First-principles data

a freestanding (111)-oriented cubic fluorite CeO2 (Fm-3m) film 6 cation layers thick (dopants in the second cation layer: 1 Zr for Ce in a bare 1×2 cell of 102 Å²) was studied in r²SCAN+rVV10 (remark: not checked against measurements), where its site-averaged zirconium effective coordination number equals 7.9, its ⟨d_bond⟩ of Zr equals 2.250 angstrom, its average atoms-in-molecules (AIM) charge on zirconium equals 2.71 e and its mean change of the bond vectors well away from the dopants equals 0.00 angstrom.